SnZr2MoS8 in C2/m, neutral S vacancy (next to 1 Sn and 2 Zr), 24-atom cell, from the pure elements / LDA (remark: doubtful: it includes the strain energy of another functional's geometry) / formation enthalpy: 2.26 eV
ZrTiNbN3 in I4mm, neutral Nb-on-Zr antisite, 30-atom cell, from the pure elements / LDA (remark: doubtful: it includes the strain energy of another functional's geometry) / formation enthalpy: 1.61 eV
hexagonal Y6RhIn2 in P-62m, neutral Y_In, 27-atom supercell, elemental reference states / PET-OMAD-S (machine-learned potential) / formation enthalpy: 1.42 eV
rhombohedral Y2PTe in R-3m, neutral V_P, 28-atom supercell, elemental reference states / HSE (remark: doubtful: it includes the strain energy of another functional's geometry) / formation enthalpy: 4.51 eV
tetragonal TiIr2In in P4/mmm, neutral Ti_Ir, 32-atom supercell, elemental reference states / r2SCAN+D3(BJ) / formation enthalpy: 0.98 eV
triclinic Zr6B2CS3 in P-1, neutral V_S (site 1 of 2), 36-atom supercell, elemental reference states / HSE (remark: doubtful: it includes the strain energy of another functional's geometry) / formation enthalpy: 3.76 eV
Hf3Zr2S6Se4 in P3m1, neutral S vacancy (site 2 of 6), 45-atom cell, from the pure elements / r2SCAN+D3(BJ) / formation enthalpy: 4.09 eV
monoclinic GaAlNAs in Cm, neutral Al_As (next to 1 Al and 3 Ga), 36-atom supercell, elemental reference states / r²SCAN / formation enthalpy: 2.08 eV